Computed values

Compound; Symmetry; Case; Theory; Result
La4YAu2Bi; I4/mcm; -; r2SCAN+rVV10; compression modulus 52 GPa
Bi2GeTe4; R-3m; (0001) surface; r2SCAN+rVV10; IP 5.4 eV
LaMn2Ge2; I4/mmm; -; r2SCAN; "mass per unit volume 6.63 g/cm³; energy above the lowest-energy combination of other phases -131 meV per atom; electronic DOS g(E_F) 0.42 per eV per atom"
CaPbMgWO6; Pc; -; r2SCAN+rVV10; formation energy per atom -2.6 eV per atom